short-circuited bottom SrRuO$_3$(001) (SrO-terminated) / tetragonal P4mm PbTiO$_3$(001) / top Pd(001) capacitor, 17 cation planes thick, ending in TiO2, cubic perovskite SrRuO3 and fcc Pd strained to fit the film, abrupt single-domain model / TASK on r2SCAN+rVV10 geometries (remark: not checked against measurements; sensitive to spin; a band edge is near the Fermi level in r2SCAN+rVV10, so carriers may spill into the film; carriers spilled into the film in r2SCAN+rVV10, so barriers and fields reflect a pinned band edge, not the interface) / polarisation-induced change in mean electron barrier Δφ$_n$ (both interfaces, up state minus down state) 0.50 eV
(001)-oriented polar orthorhombic Hf$_{0.5}$Zr$_{0.5}$O$_2$ (space group Pca2_1) between short-circuited tantalum-terminated TaN(111) electrodes, 8 cation planes thick, ordered alloy, rock-salt TaN strained to fit the film, abrupt single-domain model, polarization counted from cubic fluorite, with 1 O removed for each outermost cation at its top interface / r2SCAN+rVV10 (remark: not checked against measurements; an electrode reconstructed) / polarisation-induced change in mean electron barrier Δφ$_n$ (both interfaces, up state minus down state) -0.97 eV / excess energy of the P↑ state over the P↓ state 0.10 J/m^2 / top-electrode bias that makes the up and down polarization states degenerate, to first order -0.09 V
(001)-oriented polar orthorhombic HfO$_2$ (space group Pca2_1) between short-circuited titanium-terminated TiN(111) electrodes, 8 cation planes thick, rock-salt TiN strained to fit the film, abrupt single-domain model, polarization counted from cubic fluorite, with 1/2 O removed and 1/2 N added for each outermost cation at its top interface / TASK on r2SCAN+rVV10 geometries (remark: not checked against measurements; a band edge is near the Fermi level in r2SCAN+rVV10, so carriers may spill into the film; electrons in the film probably pin an interface's barrier) / polarisation-induced change in mean electron barrier Δφ$_n$ (both interfaces, up state minus down state) -0.97 eV
a shorted capacitor of polar (Pca21) Hf0.5Zr0.5O2 (111) between Pt(111) electrodes, 6 cation planes thick, ordered alloy, fcc Pt strained to fit the film, abrupt single-domain model, polarization counted from cubic fluorite, with Nb in place of all the outermost cations and 1/2 O added for each outermost cation at its top interface / LDA on r2SCAN+rVV10 geometries (remark: not checked against measurements; an electrode reconstructed; rough, as the potential in the film isn't linear) / polarisation-induced change in mean electron barrier Δφ$_n$ (both interfaces, up state minus down state) 0.01 eV
wurtzite AlN(0001) capacitor with Ru(0001) electrodes under short-circuit boundary conditions, 8 cation planes thick, hcp Ru strained to fit the film, abrupt single-domain model, with 1/3 N added for each outermost cation at its top interface / r2SCAN+rVV10 (remark: not checked against measurements) / polarisation-induced change in mean electron barrier Δφ$_n$ (both interfaces, up state minus down state) 0.19 eV / excess energy of the P↑ state over the P↓ state -1.17 J/m^2 / top-electrode bias that makes the up and down polarization states degenerate, to first order 0.43 V
(001)-oriented polar orthorhombic Hf$_{0.5}$Zr$_{0.5}$O$_2$ (space group Pca2_1) between short-circuited titanium-terminated TiN(111) electrodes, 8 cation planes thick, ordered alloy, rock-salt TiN strained to fit the film, single domain, polarization counted from cubic fluorite, with Si in place of all the outermost cations at its top interface / TASK on r2SCAN+rVV10 geometries (remark: not checked against measurements; an interface reacted) / polarisation-induced change in mean electron barrier Δφ$_n$ (both interfaces, up state minus down state) -0.32 eV
polar o-phase (Pca21) Hf$_{0.5}$Zr$_{0.5}$O$_2$ (111) layer between two grounded Rh (111) contacts, 6 cation planes thick, ordered alloy, fcc Rh strained to fit the film, abrupt single-domain model, polarization counted from cubic fluorite, with 1/2 O removed and 1/2 N added for each outermost cation at its top interface / LDA on r2SCAN+rVV10 geometries (remark: not checked against measurements) / polarisation-induced change in mean electron barrier Δφ$_n$ (both interfaces, up state minus down state) -0.14 eV / excess energy of the P↑ state over the P↓ state -0.05 J/m^2
a shorted capacitor of polar (Pca21) Hf0.5Zr0.5O2 (001) between W(110) electrodes, 8 cation planes thick, ordered alloy, bcc W strained to fit the film, abrupt single-domain model, polarization counted from cubic fluorite, with Ti in place of the metal of the electrode's first plane at its top interface / RPBE on r2SCAN+rVV10 geometries (remark: not checked against measurements; a band edge is near the Fermi level in r2SCAN+rVV10, so carriers may spill into the film; electrons in the film probably pin an interface's barrier) / polarisation-induced change in mean electron barrier Δφ$_n$ (both interfaces, up state minus down state) -0.70 eV